When Cd at the Ag position in K$_{2}$AgSb [Cmcm] (1-in-8 replacement) is calculated with mBEEF (remark: doubtful: the moment doesn't fit the electron count, so bands are partly filled on this k-mesh), the net μ$_{spin}$ per cell is 0.751 μB and the largest local spin magnetic moment μ$_{spin}$ is 0.056 μB.
We ran vdW-DF2 on a neutral vacant Mg site in CsLiMgS$_{2}$ [C2/m] (simulation box of 30 atoms) and found that its net μ$_{spin}$ per cell is 2 μB and its largest local spin magnetic moment μ$_{spin}$ is 0.285 μB.
When a neutral vacant vanadium site (next to 6 C) in Ti$_{3}$V$_{3}$C$_{5}$N [P4/mmm] (simulation box of 48 atoms) is calculated with DFT-PBEsol (remark: doubtful), the net μ$_{spin}$ per cell is 0.448 μB.
We ran DFT (LDA) on a neutral vacant I site (site 3 of 4) in molybdenum(III) iodide [Pmmn] (simulation box of 32 atoms) and found that its net μ$_{spin}$ per cell is 1 μB and its largest local spin magnetic moment μ$_{spin}$ is 2.704 μB.